Ta3P (P42/n)
functional: r²SCAN
magnetic moment: 0.00 μB per atom

GeIBr (No. 164)
functional: HSE06
density-of-states mass of the holes in HSE06: 5.80 mₑ
complexity factor of the holes in HSE06: 4.9
hole mass in HSE06, in the lightest direction: 1.83 mₑ
hole mass in HSE06, in the heaviest direction: 2.10 mₑ
least vertical distance from the holes' band to the next, near its edge, in HSE06: 0.16 eV
assured complexity factor of the holes in HSE06: 4.9

Sc4AlN3 (No. 194)
functional: r²SCAN
resistivity at 300 K of a square wire 8 nm wide in r2SCAN, with any correction for spin-orbit coupling: 31.2 μΩ cm
Drude lifetime of the electrons at 300 K in r2SCAN, with any correction for spin-orbit coupling: 13.1 fs
phonon-limited resistivity at 77 K by Ziman's formula in r2SCAN, with any correction for spin-orbit coupling: 4.00 μΩ cm
plasma energy in r2SCAN, with any correction for spin-orbit coupling: 3.72 eV
rise of the phonon-limited resistivity with temperature at 300 K: 0.387 % per K
ratio of the highest to the lowest resistivity by direction in r2SCAN, with any correction for spin-orbit coupling: 16.86

Zr3CdO (No. 63)
functional: r²SCAN
phonon-limited resistivity at 300 K along the best direction in r2SCAN, with any correction for spin-orbit coupling: 26.83 μΩ cm

BaPdGa6 (No. 123), (111) facet
functional: r²SCAN
work function: 3.67 eV

ScTaGe (P4/nmm)
functional: r²SCAN
bulk modulus: 127 GPa

Li2ThTe3 (No. 12)
functional: r2SCANh
electronic permittivity: 6.96
lowest optical vibration at Γ: 45 cm⁻¹
highest vibration at Γ, with the longitudinal shift: 262 cm⁻¹

Mn2ScO6 (No. 162), (10-12) facet
functional: r²SCAN
surface energy: 0.98 J/m²

AgTa2Te4 (No. 6), (10-2) facet
functional: r2SCAN+rVV10
surface energy: 0.52 J/m²

orthorhombic perovskite cadmium metastannate
functional: r²SCAN
formation energy: -1.64 eV per atom

cubic spinel zinc thioaluminate
functional: time-dependent r2SCAN
main peak of electron energy loss by TDDFT: 19.7 eV

Rb2CdSnS4 (No. 121), gap: own, wavelength: 589, thickness: 500
functional: r2SCAN with independent particles and HSEsol's gap
spread of the onset of absorption between polarisations: 0.55 eV
absorption coefficient at 589 nm: 0.00 per μm
limiting solar efficiency of a film 500 nm thick: 2.3 %
electronic permittivity by independent particles: 4.62
Abbe number: 15.5

rock-salt tantalum nitride
functional: r2SCAN, from the Fermi surface
mean plasma frequency: 10.89 eV

NaAl2Ge2 (No. 194)
functional: r²SCAN
resistivity at 300 K of a square wire 8 nm wide in r2SCAN, with any correction for spin-orbit coupling: 34.1 μΩ cm
Drude lifetime of the electrons at 300 K in r2SCAN, with any correction for spin-orbit coupling: 8.7 fs
phonon-limited resistivity at 77 K by Ziman's formula: 4.87 μΩ cm
plasma energy in r2SCAN, with any correction for spin-orbit coupling: 4.40 eV
rise of the phonon-limited resistivity with temperature at 300 K in r2SCAN, with any correction for spin-orbit coupling: 0.365 % per K
ratio of the highest to the lowest resistivity by direction in r2SCAN, with any correction for spin-orbit coupling: 1.09

Pr2Tb3Ga4 (Pnma), wavelength: 633, thickness: 10
functional: r2SCAN+rVV10, from the optical spectrum
plasma energy of the free electrons: 1.25 eV

ScTe5 (No. 2)
functional: HSE06
calculated least direct gap: 0.72 eV